Calculated properties

At the rev-vdW-DF2 with HSE06 band edges level, fluorine substituting for phosphorus (F_P) in cubic indium(III) phosphide [F-43m] (μi = μi(pure element) for every species) (remark: not checked against measurements) shows a formation energy with Fermi level in mid gap of -1.83 eV and a most stable charge with Fermi level in mid gap of 0.00 e.
According to HSE, interstitial F in HfSiO4 [I41/amd] (with the pure elements as reservoirs) (remark: a lower state may be missing; not checked against measurements) has a formation energy with Fermi level in mid gap of -0.03 eV, a most stable charge with Fermi level in mid gap of -1 e, a formation energy with Fermi level at valence band top (charge +2) of -1.61 eV, a formation energy with Fermi level at valence band top (charge +1) of -0.80 eV and a formation energy with Fermi level at valence band top (charge -1) of 3.58 eV.